{"formula": "Ge2SiN4", "sg": "R3m", "case": "+1.5% biaxial strain in the (11-20) plane", "xc": "PET-OMAD-S (machine-learned potential)", "E(ε) − E(0) [meV/atom]": 7.628, "half-trace of the in-plane stress tensor (compression negative) [GPa]": 8.621}
{"formula": "Ag6GaSn", "sg": "Pmm2", "case": "(001) plane strained biaxially by +3%", "xc": "DFT (PBEsol)", "remark": "doubtful", "E(ε) − E(0) [meV/atom]": 12.36}
{"formula": "ordered W0.75Mo0.25O3", "sg": "P4/mmm", "case": "uniaxially strained by -3% along [100]", "xc": "DFT (PBEsol)", "remark": "doubtful", "E(ε) − E(0) [meV/atom]": 27.27}
{"formula": "ordered Hf0.5Zr0.5Si", "sg": "Pmc2_1", "case": "(010) plane strained biaxially by -0.8%", "xc": "SevenNet-l3i5 (machine-learned potential)", "E(ε) − E(0) [meV/atom]": 1.875, "half-trace of the in-plane stress tensor (compression negative) [GPa]": -2.164}
{"formula": "Ga2SiO5", "sg": "Pnma", "case": "-3% biaxial (010) strain at constant perpendicular cell length", "xc": "MACE-MPA-0 (machine-learned potential)", "E(ε) − E(0) [meV/atom]": 18.12, "half-trace of the in-plane stress tensor (compression negative) [GPa]": -8.828}
{"formula": "rutile GeO2", "sg": "P42/mnm", "case": "+2.25% shear strain between [100] and [001]", "xc": "PET-MAD-S 1.6 (machine-learned potential)", "E(ε) − E(0) [meV/atom]": 2.284, "τ [GPa]": 3.496}
{"formula": "cobalt monoboride (CoB)", "sg": "Pnma", "case": "+1.6% biaxial (001) strain at constant perpendicular cell length", "xc": "DFT-LDA", "E(ε) − E(0) [meV/atom]": 8.724, "half-trace of the in-plane stress tensor (compression negative) [GPa]": 11.43}
{"formula": "HfN", "sg": "P63/mmc", "case": "-1% biaxial strain in the (0001) plane", "xc": "r2SCAN meta-GGA", "remark": "doubtful: it includes the strain energy of another functional's geometry", "E(ε) − E(0) [meV/atom]": 6.051}
{"formula": "ordered Sn0.25Si1.25Ge0.5C", "sg": "P3m1", "case": "(10-10) plane strained biaxially by +1.5%", "xc": "PET-MAD-S 1.6 (machine-learned potential)", "E(ε) − E(0) [meV/atom]": 5.714, "half-trace of the in-plane stress tensor (compression negative) [GPa]": 4.184}
{"formula": "Co2PdPtNi2", "sg": "P3m1", "case": "uniaxially strained by -1.6% along [0001]", "xc": "EAM (force field)", "E(ε) − E(0) [meV/atom]": 2.093, "stress along the uniaxial loading direction (positive for tension) [GPa]": -3.382}
{"formula": "HfGeSi4N8", "sg": "Pm", "case": "(001) plane strained biaxially by -1.2%", "xc": "GFN1-xTB (tight binding)", "E(ε) − E(0) [meV/atom]": 2.863, "half-trace of the in-plane stress tensor (compression negative) [GPa]": -3.231}
{"formula": "ordered Ba0.5Sr0.5Al4", "sg": "Cmmm", "case": "uniaxially strained by +1.6% along [100]", "xc": "DFT (PBEsol)", "E(ε) − E(0) [meV/atom]": 1.669, "stress along the uniaxial loading direction (positive for tension) [GPa]": 1.462}
{"formula": "Cs3AgO", "sg": "P6_3/mmc", "case": "(10-10) plane strained biaxially by -1%", "xc": "DFT-LDA", "E(ε) − E(0) [meV/atom]": 0.717, "half-trace of the in-plane stress tensor (compression negative) [GPa]": -0.330}
{"formula": "cobalt aluminide (CoAl)", "sg": "Cm", "case": "(010) plane strained biaxially by +1%", "xc": "SevenNet-0 (machine-learned potential)", "E(ε) − E(0) [meV/atom]": 1.190, "half-trace of the in-plane stress tensor (compression negative) [GPa]": 1.605}
{"formula": "h-BN", "sg": "P63/mmc", "case": "-3% uniaxial strain along [1-100]", "xc": "optB88-vdW", "E(ε) − E(0) [meV/atom]": 22.24, "stress along the uniaxial loading direction (positive for tension) [GPa]": -26.30}
{"formula": "ordered Hf0.25Zr0.25Ti0.5O2", "sg": "Cm", "case": "uniaxially strained by -2% along [010]", "xc": "PET-OMAD-S (machine-learned potential)", "E(ε) − E(0) [meV/atom]": 3.421, "stress along the uniaxial loading direction (positive for tension) [GPa]": -4.154}